Relaxed structures from a DFT study of one He atom in amorphous La2Si2O7

They can include metastable forms, forms that only their symmetry keeps from distorting, and reference structures, such as a clean host or a free molecule. Many lattices were held, and may come from another functional. Learned potentials proposed many of the starting structures, and made any amorphous part.

A cell of the film with one added He (1 He, 20 La, 70 O and 20 Si atoms), relaxed in r2SCAN+rVV10:
111
Lattice="11.5944 0.433 0.0442 0.4232 11.7853 0.2698 0.0379 0.2659 11.5464" pbc="T T T"
O 1.777 0.689 0.114
O 2.504 7.472 0.186
O 5.337 1.503 0.424
Si 10.628 8.478 0.373
O 9.451 9.665 0.497
La 7.859 1.908 0.579
O 5.039 6.182 0.667
Si 4.418 2.764 0.801
Si 0.261 3.868 0.872
O 10.367 4.905 1.039
Si 6.134 5.005 1.122
Si 9.935 11.129 1.242
O 1.46 4.91 1.28
Si 1.731 1.412 1.53
He 1.936 9.924 1.549
O 3.12 2.299 1.729
La 6.951 9.854 1.7
O 0.533 2.503 1.82
O 5.176 3.837 1.808
O 10.906 7.767 1.786
O 8.496 11.573 1.944
O 4.532 10.757 1.965
O 7.064 5.713 2.225
O 11.023 10.814 2.341
O 8.519 3.011 2.386
La 1.699 7.112 2.448
O 1.642 0.347 2.713
La 9.529 6.141 2.955
O 8.042 8.309 3.116
O 3.571 8.456 3.267
Si 4.274 9.907 3.303
O 3.316 5.78 3.705
La 2.5 3.756 3.773
La 5.4 6.697 3.817
O 5.752 9.526 3.866
Si 8.473 3.078 3.981
O 0.233 5.138 4.01
O 0.924 8.431 4.094
O 6.952 2.612 4.511
La 10.779 10.121 4.484
Si 2.265 11.802 4.543
O 8.82 4.55 4.558
O 3.522 10.721 4.56
O 9.402 1.947 4.719
Si 8.152 8.503 4.751
O 4.308 2.975 4.976
O 2.06 1.387 5.108
O 9.544 7.734 5.1
O 0.957 11.162 5.196
O 6.077 4.999 5.268
O 8.158 10.051 5.294
Si 5.795 3.424 5.394
O 6.945 7.678 5.494
Si 0.308 5.263 5.629
La 2.306 8.501 5.87
La 7.692 0.69 6.076
O 1.366 3.999 6.072
La 11.236 1.864 6.165
O 1.08 6.567 6.173
O 5.868 11.951 6.241
La 5.713 9.767 6.346
O 10.582 5.481 6.578
La 8.136 5.789 6.64
O 10.336 11.556 6.711
La 3.791 1.38 6.907
O 6.029 2.801 6.905
O 11.857 9.457 6.904
O 4.284 7.689 6.996
O 3.188 10.482 7.403
Si 1.657 3.802 7.736
O 9.482 2.041 7.819
Si 11.124 10.616 7.76
O 0.792 2.438 7.982
O 3.25 3.568 8.025
O 5.956 5.855 8.062
La 11.217 7.417 8.122
Si 5.267 7.301 8.231
O 6.299 8.575 8.321
O 0.715 11.146 8.423
O 7.654 11.346 8.417
O 8.918 7.006 8.528
O 8.003 4.223 8.555
O 1.14 5.058 8.591
Si 2.351 10.9 8.706
O 10.268 9.822 8.838
O 2.439 0.512 9.031
Si 8.703 2.826 8.959
La 5.543 3.782 9.037
O 5.083 0.991 9.052
O 1.463 7.587 9.414
O 7.424 1.886 9.53
La 8.213 9.164 9.605
Si 7.005 12.227 9.599
O 4.599 7.204 9.777
O 2.544 9.914 10.035
La 0.102 1.499 10.085
O 9.537 3.191 10.305
La 2.412 5.54 10.536
La 8.878 5.686 10.517
Si 1.746 8.593 10.628
O 10.115 7.721 10.801
O 0.663 3.662 10.908
O 7.12 7.399 10.912
O 6.997 11.328 10.947
O 4.001 3.814 11.001
Si 5.509 7.631 11.122
La 4.343 11.575 11.202
O 0.378 9.139 11.331
O 9.884 0.754 11.431
O 6.912 4.529 11.411
O 5.328 9.157 11.594

A cell of the film with one added He (1 He, 20 La, 70 O and 20 Si atoms), relaxed in r2SCAN+rVV10:
111
Lattice="11.5944 0.433 0.0442 0.4232 11.7853 0.2698 0.0379 0.2659 11.5464" pbc="T T T"
O 1.781 0.676 0.124
O 2.533 7.49 0.207
O 5.329 1.489 0.424
Si 10.633 8.482 0.388
O 9.459 9.672 0.509
La 7.858 1.903 0.567
O 5.058 6.175 0.677
Si 4.418 2.755 0.805
Si 0.266 3.863 0.87
O 10.37 4.896 1.033
Si 6.149 4.987 1.116
O 1.458 4.912 1.279
Si 9.942 11.134 1.257
Si 1.732 1.402 1.538
O 3.121 2.29 1.737
La 6.941 9.876 1.71
O 0.537 2.499 1.819
O 5.192 3.82 1.805
O 10.896 7.762 1.8
O 4.487 10.742 1.954
O 8.501 11.58 1.955
O 7.088 5.689 2.215
O 8.518 3.009 2.374
O 11.032 10.82 2.353
La 1.691 7.116 2.456
O 1.627 0.336 2.718
La 9.529 6.126 2.955
O 8.007 8.292 3.101
O 3.556 8.456 3.294
Si 4.255 9.91 3.305
O 3.333 5.768 3.652
La 2.493 3.757 3.77
La 5.41 6.694 3.779
O 5.742 9.546 3.856
Si 8.482 3.061 3.969
O 0.246 5.139 4.019
O 0.913 8.431 4.106
O 6.961 2.6 4.505
La 10.772 10.124 4.493
Si 2.256 11.802 4.549
O 8.844 4.524 4.562
O 3.519 10.73 4.568
O 9.408 1.915 4.689
Si 8.14 8.494 4.733
O 4.312 2.974 4.964
O 2.049 1.393 5.106
O 9.53 7.721 5.073
O 6.094 4.995 5.232
O 0.957 11.155 5.212
O 8.158 10.042 5.277
Si 5.802 3.423 5.376
O 6.932 7.676 5.485
Si 0.314 5.268 5.64
La 2.302 8.524 5.875
La 7.697 0.697 6.077
O 1.356 3.992 6.088
La 11.224 1.866 6.161
O 1.093 6.57 6.18
O 5.873 11.953 6.24
He 3.623 5.398 6.314
La 5.723 9.768 6.347
O 10.582 5.501 6.583
La 8.136 5.793 6.636
O 10.333 11.553 6.721
La 3.791 1.377 6.897
O 6.025 2.816 6.896
O 11.855 9.458 6.921
O 4.274 7.748 7.031
O 3.18 10.512 7.405
O 9.417 2.061 7.756
Si 1.636 3.789 7.755
Si 11.121 10.618 7.773
O 0.74 2.444 7.997
O 5.926 5.859 8.037
O 3.222 3.527 8.055
La 11.225 7.419 8.138
Si 5.269 7.316 8.24
O 6.32 8.572 8.326
O 0.707 11.154 8.435
O 7.655 11.342 8.418
O 8.926 7.006 8.528
O 7.986 4.241 8.56
O 1.145 5.063 8.6
Si 2.344 10.914 8.712
Si 8.686 2.835 8.935
O 10.271 9.827 8.857
O 2.425 0.527 9.042
O 5.08 0.984 9.043
La 5.533 3.787 9.031
O 7.414 1.893 9.52
O 1.459 7.588 9.451
La 8.217 9.166 9.621
Si 7.005 12.228 9.594
O 4.612 7.202 9.789
O 2.546 9.92 10.036
La 0.107 1.488 10.103
O 9.545 3.18 10.269
La 2.418 5.545 10.546
La 8.89 5.684 10.514
Si 1.759 8.603 10.655
O 10.128 7.73 10.807
O 0.673 3.657 10.908
O 7.135 7.375 10.905
O 4.003 3.813 11.009
O 7.007 11.34 10.95
Si 5.529 7.621 11.131
La 4.339 11.581 11.199
O 9.889 0.762 11.447
O 6.917 4.515 11.398
O 0.398 9.146 11.378
O 5.364 9.15 11.601

A cell of the film with one added He (1 He, 20 La, 70 O and 20 Si atoms), relaxed in r2SCAN+rVV10:
111
Lattice="11.5944 0.433 0.0442 0.4232 11.7853 0.2698 0.0379 0.2659 11.5464" pbc="T T T"
O 1.674 0.564 0.095
O 4.754 6.064 0.248
Si 10.653 8.496 0.296
O 5.323 1.5 0.405
O 9.432 9.624 0.464
La 7.773 1.864 0.635
Si 4.316 2.702 0.737
Si 0.31 3.844 0.894
O 10.471 4.973 1.122
Si 5.813 5.087 1.069
Si 9.863 11.103 1.214
O 1.566 4.825 1.318
Si 1.661 1.297 1.508
La 6.971 9.634 1.631
O 3.072 2.145 1.676
O 4.905 3.871 1.75
He 8.338 4.971 1.709
O 11.033 7.806 1.692
O 0.513 2.437 1.802
O 4.587 10.706 1.938
O 8.399 11.464 1.905
O 6.445 6.016 2.208
O 10.974 10.836 2.307
O 8.603 2.779 2.447
La 1.786 7.099 2.421
O 1.594 0.238 2.703
La 9.854 6.316 3.111
O 8.293 8.377 3.197
O 3.508 8.506 3.335
Si 4.32 9.899 3.291
La 2.578 3.704 3.696
O 3.271 5.771 3.753
O 5.791 9.418 3.817
Si 8.522 3.112 4
O 0.343 5.125 4.026
La 5.312 6.723 4.109
O 0.845 8.333 4.074
O 8.769 4.665 4.376
O 7.006 2.627 4.535
La 10.812 10.165 4.45
O 3.652 10.782 4.548
Si 2.321 11.772 4.533
Si 8.271 8.523 4.838
O 9.469 2.128 4.906
O 4.362 2.964 4.977
O 2.079 1.382 5.062
O 1.077 11.055 5.233
O 9.665 7.788 5.26
Si 5.84 3.393 5.438
O 6.134 4.964 5.398
O 8.2 10.078 5.362
O 7.072 7.673 5.543
Si 0.418 5.222 5.651
La 2.288 8.521 5.819
La 7.736 0.711 6.105
O 1.462 3.964 6.071
La 11.326 1.85 6.24
O 1.141 6.545 6.204
O 5.926 11.984 6.204
La 5.771 9.809 6.279
O 10.644 5.407 6.523
La 8.189 5.738 6.658
O 4.399 7.636 6.744
O 10.384 11.583 6.699
La 3.824 1.362 6.9
O 6.069 2.737 6.934
O 11.863 9.438 6.895
O 3.226 10.454 7.376
Si 1.74 3.789 7.738
Si 11.143 10.607 7.742
O 0.879 2.429 8.005
O 3.334 3.558 7.992
O 9.667 2.015 8.052
O 5.972 5.85 8.082
Si 5.284 7.306 8.084
La 11.217 7.395 8.091
O 6.325 8.573 8.206
O 0.745 11.13 8.397
O 7.677 11.344 8.409
O 8.922 6.94 8.547
O 8.028 4.173 8.575
O 1.207 5.047 8.573
Si 2.382 10.892 8.672
O 10.257 9.816 8.799
O 2.479 0.499 8.99
O 5.099 0.973 9.045
La 5.55 3.75 9.046
Si 8.729 2.806 9.067
O 1.437 7.587 9.382
La 8.204 9.137 9.537
O 7.436 1.848 9.563
O 4.489 7.366 9.551
Si 7.012 12.195 9.605
O 2.566 9.904 9.992
La 11.635 1.94 10.13
O 9.467 3.238 10.452
La 2.429 5.553 10.536
La 8.819 5.69 10.588
Si 1.719 8.619 10.573
O 10.103 7.709 10.772
O 0.659 3.663 10.91
O 3.897 3.687 10.908
O 7.001 7.433 10.864
Si 5.368 7.65 10.949
O 6.967 11.246 10.919
La 4.334 11.53 11.187
O 11.938 9.648 11.258
O 9.789 0.739 11.41
O 6.822 4.572 11.536
O 5.186 9.134 11.536
O 2.475 7.772 11.706

A cell of the film with one added He (1 He, 20 La, 70 O and 20 Si atoms), relaxed in r2SCAN+rVV10:
111
Lattice="11.5944 0.433 0.0442 0.4232 11.7853 0.2698 0.0379 0.2659 11.5464" pbc="T T T"
O 1.763 0.709 0.068
Si 10.614 8.503 0.348
O 5.356 1.523 0.415
O 9.427 9.684 0.444
La 7.871 1.951 0.615
O 5.018 6.205 0.636
Si 4.421 2.776 0.777
Si 0.253 3.904 0.824
O 10.359 4.938 1.014
Si 6.113 5.032 1.091
O 1.453 4.945 1.231
Si 9.924 11.129 1.218
Si 1.728 1.43 1.485
O 3.124 2.302 1.699
La 6.919 9.885 1.673
O 0.55 2.544 1.766
O 5.161 3.863 1.783
O 10.876 7.785 1.761
O 4.468 10.771 1.923
O 8.494 11.582 1.937
O 7.045 5.737 2.193
O 11.007 10.739 2.298
O 8.557 3.03 2.434
La 1.676 7.136 2.407
O 1.614 0.373 2.674
He 10.602 1.354 2.847
La 9.507 6.169 2.924
O 8.017 8.344 3.086
O 3.546 8.46 3.228
Si 4.226 9.922 3.262
La 2.465 3.767 3.737
O 3.281 5.793 3.675
La 5.37 6.701 3.79
O 5.712 9.562 3.825
Si 8.419 3.155 4.019
O 0.196 5.138 3.989
O 0.913 8.438 4.077
O 6.887 2.656 4.466
O 8.722 4.652 4.545
La 10.761 10.11 4.46
O 3.466 10.721 4.524
Si 2.223 11.819 4.506
Si 8.117 8.531 4.721
O 9.326 2.091 4.871
O 4.26 2.999 4.97
O 2.036 1.394 5.084
O 9.511 7.77 5.08
O 0.899 11.201 5.15
O 6.014 5.03 5.277
O 8.116 10.081 5.266
Si 5.746 3.452 5.383
O 6.907 7.705 5.457
Si 0.278 5.269 5.608
La 2.284 8.488 5.853
La 7.633 0.674 6.022
O 1.366 4.029 6.044
O 1.034 6.584 6.146
La 11.231 1.88 6.194
O 5.819 11.956 6.215
La 5.649 9.771 6.307
O 10.559 5.476 6.563
La 8.111 5.826 6.63
O 10.299 11.589 6.703
La 3.76 1.41 6.894
O 6.011 2.806 6.878
O 11.828 9.482 6.87
O 4.271 7.667 6.971
O 3.168 10.459 7.37
Si 1.685 3.843 7.704
Si 11.102 10.641 7.734
O 9.688 2.019 8.042
O 0.864 2.456 7.957
O 3.28 3.63 7.994
O 5.98 5.873 8.074
La 11.201 7.438 8.109
Si 5.264 7.31 8.209
O 6.281 8.598 8.281
O 0.711 11.16 8.387
O 7.651 11.392 8.393
O 8.053 4.199 8.509
O 8.904 7.04 8.509
O 1.152 5.094 8.555
Si 2.342 10.901 8.671
O 10.261 9.843 8.822
O 2.454 0.511 8.98
O 5.09 1.046 9.039
Si 8.743 2.836 9.023
La 5.561 3.779 9.023
Si 6.582 0.474 9.317
O 1.445 7.616 9.398
O 7.443 1.9 9.541
La 8.197 9.197 9.574
O 4.586 7.23 9.749
O 2.533 9.934 10.013
La 11.661 1.969 10.083
O 9.489 3.253 10.407
La 2.422 5.564 10.501
La 8.861 5.724 10.503
Si 1.739 8.618 10.614
O 10.118 7.745 10.768
O 0.642 3.704 10.855
O 7.103 7.436 10.892
O 6.977 11.332 10.915
O 4.001 3.819 10.973
Si 5.489 7.66 11.098
La 4.324 11.596 11.165
O 0.38 9.161 11.336
O 9.888 0.785 11.447
O 6.897 4.554 11.387
O 5.301 9.184 11.569
O 2.549 7.763 11.707

A cell of the film with one added He (1 He, 20 La, 70 O and 20 Si atoms), relaxed in r2SCAN+rVV10:
111
Lattice="11.7821 0.0593 0.1088 0.0528 11.2827 -0.2407 0.106 -0.2413 11.6377" pbc="T T T"
O 0.195 0.729 0.188
O 0.796 3.283 0.22
O 10.837 5.454 0.228
O 2.429 9.773 0.311
O 7.636 8.433 0.392
O 2.775 1.432 0.531
O 2.171 6.111 0.656
La 6.294 6.344 0.714
Si 9.523 4.725 0.816
La 10.407 7.965 0.878
Si 3.898 9.26 0.86
O 7.204 1.382 1.049
O 9.779 10.25 0.961
Si 6.114 2.611 1.157
O 8.553 5.885 1.361
O 4.778 10.369 1.641
O 6.494 4.028 1.77
O 3.499 8.147 1.944
Si 3.013 6.598 2.031
Si 3.212 1.803 2.082
O 4.888 1.907 2.1
O 9.886 3.755 2.088
O 4.41 5.826 2.055
O 0.188 8.837 2.147
La 0.278 11.11 2.198
La 0.704 4.443 2.276
O 2.785 3.302 2.467
O 9.57 1.111 2.632
La 7.972 10.56 2.572
O 2.672 0.602 3.019
O 10.768 6.39 3.148
O 11.755 2.387 3.199
Si 10.15 2.489 3.206
O 2.025 6.261 3.231
La 4.774 4.217 3.664
La 8.869 5.425 3.878
O 6.552 6.216 3.853
O 6.223 8.907 3.96
La 4.333 10.48 3.989
O 9.354 9.606 4.102
La 0.322 7.922 4.209
O 6.47 0.417 4.297
O 9.51 3.145 4.523
O 0.234 10.816 4.566
O 6.7 3.131 4.749
Si 6.624 7.571 4.736
O 2.724 8.803 4.678
O 4.473 1.714 5.137
Si 6.152 1.696 5.223
O 8.244 7.533 5.2
O 2.498 3.495 5.283
Si 9.077 8.968 5.555
He 11.744 2.48 5.746
O 4.569 5.126 5.776
O 0.569 6.164 5.857
O 2.273 0.822 6.048
Si 3.157 2.249 5.989
Si 0.877 -0.079 6.151
O 5.902 7.358 6.24
O 9.774 5.349 6.278
O 10.43 8.512 6.326
Si 2.803 8.897 6.277
O 8.07 9.645 6.613
La 8.49 3.202 6.684
O 1.437 9.81 6.682
O 4.064 9.816 6.73
O 6.594 1.512 6.764
Si 5.588 5.822 6.781
Si 11.245 5.571 6.947
La 2.461 5.181 6.987
O 6.98 5.074 7.12
O 2.748 7.584 7.188
O 0.147 0.589 7.447
O 9.371 1.202 7.374
O 0.209 4.191 7.441
O 3.592 2.581 7.535
La 8.569 6.697 8.099
O 4.776 5.925 8.191
La 7.435 -0.047 8.267
O 10.999 6.543 8.271
Si 10.552 0.875 8.417
La 2.991 0.332 8.505
La 11.479 8.847 8.539
La 4.651 8.323 8.772
O 9.288 4.464 8.894
O 10.165 10.78 8.942
O 5.157 10.94 9.043
O 7.465 2.565 9.239
O 6.968 8.115 9.345
O 2.183 9.658 9.322
La 5.164 3.733 9.422
O 10.68 1.948 9.603
O 2.252 4.908 9.64
O 1.793 1.685 9.847
Si 8.232 3.812 9.931
La 11.764 4.016 9.872
O 9.433 8.177 9.958
O 7.124 4.951 10.305
O 2.78 7.403 10.29
Si 7.983 8.73 10.507
O 7.785 10.377 10.455
Si 1.903 8.775 10.642
O 0.365 8.361 10.734
Si 2.937 5.832 10.769
O 4.5 5.465 10.9
O 4.909 8.677 11.206
O 5.5 2.408 11.315
O 9.036 3.423 11.336
Si 1.441 1.58 11.416
La 5.57 -0.09 11.475
La 9.666 0.589 11.575

A cell of the film with one added He (1 He, 20 La, 70 O and 20 Si atoms), relaxed in r2SCAN+rVV10:
111
Lattice="11.7821 0.0593 0.1088 0.0528 11.2827 -0.2407 0.106 -0.2413 11.6377" pbc="T T T"
O 0.215 0.729 0.21
O 0.804 3.289 0.232
O 10.827 5.449 0.215
O 7.619 8.421 0.349
O 2.435 9.772 0.331
O 2.791 1.438 0.528
O 2.174 6.123 0.66
La 6.3 6.339 0.728
Si 9.524 4.717 0.823
La 10.416 7.959 0.89
Si 3.916 9.267 0.856
O 9.766 10.23 0.97
O 7.219 1.381 1.055
Si 6.13 2.611 1.167
O 8.56 5.88 1.381
O 4.798 10.374 1.635
O 6.51 4.026 1.786
O 3.538 8.146 1.943
Si 3.022 6.604 2.034
Si 3.229 1.803 2.08
O 4.901 1.908 2.105
O 9.903 3.743 2.091
O 4.409 5.814 2.057
O 0.216 8.827 2.144
La 0.322 11.1 2.203
La 0.72 4.439 2.299
O 2.798 3.298 2.47
O 9.606 1.103 2.633
La 8.005 10.537 2.594
O 2.686 0.597 3.012
O 10.779 6.362 3.147
O 11.78 2.389 3.239
Si 10.176 2.485 3.219
O 2.035 6.276 3.237
La 4.778 4.214 3.669
La 8.869 5.415 3.883
O 6.548 6.208 3.863
O 6.236 8.895 3.957
O 9.423 9.388 4.002
La 4.333 10.469 3.984
La 0.292 7.912 4.207
O 6.453 0.414 4.263
O 9.526 3.141 4.532
O 0.192 10.848 4.574
O 6.71 3.121 4.747
O 2.664 8.846 4.689
Si 6.608 7.56 4.751
He 9.06 0.557 5.116
O 4.473 1.723 5.127
Si 6.149 1.685 5.205
O 2.497 3.509 5.268
O 8.208 7.495 5.279
Si 9.084 8.923 5.515
O 4.56 5.118 5.786
O 0.546 6.128 5.837
O 2.275 0.838 6.022
Si 3.155 2.263 5.976
Si 0.851 -0.012 6.143
O 5.849 7.368 6.237
O 9.757 5.327 6.288
Si 2.744 8.936 6.288
O 10.398 8.48 6.358
O 8.086 9.786 6.425
O 6.599 1.483 6.742
La 8.465 3.199 6.688
O 4.034 9.819 6.735
O 1.401 9.887 6.711
Si 5.567 5.83 6.792
Si 11.24 5.521 6.937
La 2.448 5.188 6.977
O 6.957 5.084 7.137
O 2.653 7.62 7.196
O 0.129 0.739 7.392
O 0.204 4.134 7.413
O 9.335 1.247 7.49
O 3.587 2.594 7.524
La 8.586 6.659 8.121
La 7.44 -0.077 8.244
O 4.742 5.946 8.192
O 11.023 6.483 8.278
La 2.989 0.351 8.499
Si 10.576 0.897 8.45
La 11.513 8.796 8.538
La 4.633 8.342 8.762
O 9.289 4.431 8.899
O 10.265 10.757 8.924
O 5.159 10.953 9.034
O 7.418 2.588 9.247
O 6.987 8.184 9.275
O 2.204 9.672 9.34
La 5.157 3.741 9.431
O 2.254 4.915 9.644
O 10.705 1.933 9.672
O 1.797 1.694 9.854
Si 8.217 3.812 9.941
La 11.774 4.016 9.869
O 9.442 8.164 9.944
O 7.136 4.985 10.296
O 2.783 7.412 10.293
O 7.822 10.391 10.443
Si 7.995 8.74 10.478
O 0.374 8.369 10.745
Si 1.912 8.786 10.655
Si 2.939 5.84 10.773
O 4.503 5.473 10.907
O 4.912 8.696 11.188
O 5.512 2.42 11.328
Si 1.45 1.587 11.425
O 9.008 3.421 11.352
La 5.594 -0.083 11.465
La 9.684 0.588 11.597

A cell of the film with one added He (1 He, 20 La, 70 O and 20 Si atoms), relaxed in r2SCAN+rVV10:
111
Lattice="11.7821 0.0593 0.1088 0.0528 11.2827 -0.2407 0.106 -0.2413 11.6377" pbc="T T T"
O 0.202 0.718 0.205
O 0.792 3.275 0.235
O 10.842 5.438 0.234
O 7.599 8.414 0.36
O 2.408 9.732 0.368
O 2.785 1.426 0.517
O 2.16 6.098 0.614
Si 9.536 4.706 0.836
La 6.293 6.311 0.767
Si 3.919 9.268 0.842
La 10.396 7.953 0.868
O 9.751 10.234 0.959
O 7.215 1.369 1.063
Si 6.135 2.606 1.172
O 8.563 5.868 1.377
O 4.79 10.366 1.642
O 6.529 4.006 1.813
O 3.635 8.065 1.866
O 4.371 5.713 2.03
Si 3.018 6.56 1.978
Si 3.218 1.797 2.072
O 4.894 1.902 2.1
O 9.903 3.737 2.113
O 0.165 8.825 2.144
La 0.299 11.096 2.212
La 0.707 4.432 2.295
O 2.782 3.286 2.47
La 7.987 10.568 2.587
O 9.6 1.096 2.65
O 2.681 0.593 3.006
O 11.781 2.379 3.246
Si 10.176 2.471 3.242
O 2.006 6.303 3.178
O 10.755 6.365 3.155
La 4.777 4.187 3.683
O 6.552 6.225 3.817
La 8.859 5.39 3.882
O 6.225 8.911 3.977
La 4.343 10.514 3.994
O 9.377 9.559 4.09
La 0.286 7.904 4.199
O 6.482 0.434 4.317
He 4.11 7.056 4.382
O 9.532 3.12 4.559
O 0.193 10.861 4.575
Si 6.633 7.564 4.729
O 2.619 8.939 4.664
O 6.734 3.144 4.772
O 4.486 1.755 5.131
Si 6.166 1.715 5.242
O 8.247 7.508 5.2
O 2.501 3.524 5.265
Si 9.08 8.945 5.55
O 4.6 5.06 5.82
O 0.551 6.116 5.82
O 2.285 0.851 6.01
Si 3.157 2.28 5.978
Si 0.855 0.009 6.136
O 5.908 7.331 6.229
O 9.755 5.335 6.29
O 10.418 8.482 6.343
Si 2.734 8.974 6.265
O 8.062 9.645 6.578
La 8.496 3.199 6.721
O 4.039 9.835 6.712
O 1.407 9.922 6.731
O 6.58 1.526 6.788
Si 5.59 5.813 6.811
Si 11.243 5.529 6.931
La 2.455 5.196 6.981
O 2.654 7.635 7.14
O 6.965 5.063 7.207
O 0.14 0.77 7.383
O 9.338 1.183 7.404
O 0.2 4.141 7.414
O 3.573 2.603 7.53
La 8.589 6.699 8.104
O 4.736 5.969 8.19
La 7.428 -0.067 8.254
O 11.034 6.502 8.263
Si 10.564 0.892 8.41
La 2.977 0.365 8.497
La 11.521 8.804 8.534
La 4.634 8.359 8.741
O 9.301 4.472 8.928
O 10.273 10.762 8.913
O 5.156 10.987 9.017
O 7.47 2.58 9.25
O 6.967 8.149 9.298
La 5.196 3.752 9.42
O 2.214 9.683 9.36
O 10.651 1.952 9.615
O 2.26 4.912 9.61
O 1.763 1.692 9.849
La 11.774 4.004 9.866
Si 8.242 3.814 9.96
O 9.429 8.165 9.954
O 7.136 4.952 10.344
O 2.789 7.41 10.274
O 7.802 10.38 10.435
Si 7.973 8.728 10.487
Si 2.946 5.834 10.738
O 0.374 8.356 10.736
Si 1.913 8.777 10.661
O 4.509 5.477 10.891
O 4.884 8.783 11.135
O 5.526 2.434 11.33
Si 1.438 1.576 11.424
O 9.037 3.404 11.364
La 5.577 -0.073 11.457
La 9.679 0.576 11.576

A cell of the film with one added He (1 He, 20 La, 70 O and 20 Si atoms), relaxed in r2SCAN+rVV10:
111
Lattice="11.7821 0.0593 0.1088 0.0528 11.2827 -0.2407 0.106 -0.2413 11.6377" pbc="T T T"
He 3.24 3.754 -0.012
O 0.19 0.672 0.184
O 10.847 5.433 0.237
O 0.743 3.232 0.257
O 7.593 8.414 0.359
O 2.392 9.717 0.401
O 2.755 1.389 0.541
O 2.167 6.12 0.607
Si 9.54 4.701 0.836
La 6.297 6.321 0.784
La 10.389 7.95 0.867
Si 3.916 9.271 0.85
O 9.75 10.227 0.962
O 7.221 1.352 1.09
Si 6.148 2.597 1.183
O 8.57 5.867 1.378
O 4.786 10.369 1.65
O 6.539 3.995 1.831
O 3.678 8.045 1.861
O 4.365 5.67 1.996
Si 3.035 6.552 1.977
Si 3.208 1.767 2.089
O 4.884 1.897 2.086
O 9.9 3.731 2.114
O 0.159 8.813 2.152
La 0.275 11.083 2.211
La 0.705 4.421 2.309
O 2.764 3.254 2.489
O 9.605 1.09 2.647
La 7.971 10.57 2.583
O 2.683 0.567 3.033
Si 10.169 2.467 3.244
O 2.037 6.288 3.187
O 10.767 6.343 3.172
O 11.774 2.375 3.264
La 4.759 4.177 3.679
O 6.532 6.241 3.779
La 8.852 5.387 3.883
O 6.241 8.929 3.936
La 4.345 10.495 4.008
O 9.369 9.591 4.099
La 0.308 7.892 4.205
O 6.475 0.434 4.318
O 9.514 3.115 4.557
O 0.223 10.826 4.569
Si 6.622 7.577 4.693
O 2.687 8.841 4.681
O 6.715 3.147 4.782
O 4.48 1.745 5.137
Si 6.159 1.712 5.245
O 8.238 7.513 5.167
O 2.5 3.518 5.269
Si 9.076 8.943 5.543
O 4.569 5.134 5.766
O 0.563 6.114 5.828
O 2.284 0.843 6.026
Si 3.154 2.274 5.984
Si 0.867 -0.021 6.138
O 5.889 7.367 6.189
O 9.765 5.335 6.287
O 10.414 8.47 6.332
Si 2.762 8.936 6.281
O 8.062 9.617 6.596
La 8.487 3.205 6.726
O 4.046 9.827 6.732
O 1.421 9.884 6.711
O 6.58 1.518 6.789
Si 5.585 5.845 6.764
Si 11.248 5.532 6.937
La 2.461 5.195 6.984
O 6.972 5.1 7.132
O 2.665 7.627 7.196
O 0.138 0.719 7.39
O 9.34 1.184 7.392
O 0.202 4.144 7.427
O 3.577 2.611 7.531
La 8.592 6.717 8.081
O 4.757 5.965 8.162
La 7.429 -0.073 8.251
O 11.036 6.515 8.261
Si 10.557 0.886 8.406
La 2.986 0.368 8.503
La 11.516 8.816 8.534
La 4.638 8.35 8.762
O 9.3 4.496 8.93
O 10.241 10.765 8.916
O 5.162 10.992 9.02
O 7.467 2.611 9.223
O 6.966 8.15 9.296
La 5.196 3.787 9.435
O 2.175 9.734 9.386
O 10.658 1.952 9.604
O 2.279 4.932 9.617
O 1.775 1.703 9.866
La 11.787 4.001 9.877
Si 8.242 3.83 9.956
O 9.426 8.167 9.953
O 7.132 4.962 10.35
O 2.757 7.451 10.259
O 7.797 10.38 10.439
Si 7.971 8.727 10.486
Si 2.95 5.888 10.728
O 0.352 8.373 10.742
Si 1.886 8.81 10.675
O 4.531 5.592 10.856
O 4.868 8.809 11.132
O 5.575 2.43 11.325
Si 1.416 1.546 11.431
O 9.035 3.406 11.358
La 5.575 -0.07 11.46
La 9.674 0.568 11.574
